formula & symmetry & system & method & remark & result \\
\hline
SrAu2ZnSn & I-4m2 & - & DFT (PBEsol) & - & density of states within about 0.4 eV of the Fermi energy 0.451 states/eV per atom \\
Ti2Ru & Cmcm & neutral Ru vacancy, 36-atom cell & HISS & - & density of states within about 0.4 eV of the Fermi energy 0.511 states/eV per atom \\
GeSiC & P$\bar{3}$m1, no. 164 & neutral Si antisite on the C site, 24-atom cell & hybrid DFT (HSE06) & - & density of states within about 0.4 eV of the Fermi energy 0.042 states/eV per atom \\
Cu & Fm$\bar{3}$m, no. 225 & substitutional Cd atom, 1 in 27 & N12 & doubtful & density of states within about 0.4 eV of the Fermi energy 0.249 states/eV per atom \\
Y$_7$Pt$_2$Se$_2$ & Imm2, no. 44 & - & DFT (r2SCAN) & - & density of states within about 0.4 eV of the Fermi energy 0.745 states/eV per atom \\
XA-type Fe$_2$CoSi & - & neutral vacancy on the Si sublattice, 32-atom cell & mBEEF & - & density of states within about 0.4 eV of the Fermi energy 0.511 states/eV per atom; spin polarization near E$_F$ -1.79 %; total spin moment m$_s$ of the cell 43.19 μ_B; largest on-site spin moment 2.785 μ_B \\
In$_4$NP$_2$As & Pmm2, no. 25 & - & r2SCAN+SOC & - & density of states within about 0.4 eV of the Fermi energy 0.032 states/eV per atom \\
Zr$_6$CN$_2$ & P$\bar{3}$1m, no. 162 & neutral native C interstitial, 27-atom cell & TM & - & density of states within about 0.4 eV of the Fermi energy 0.635 states/eV per atom \\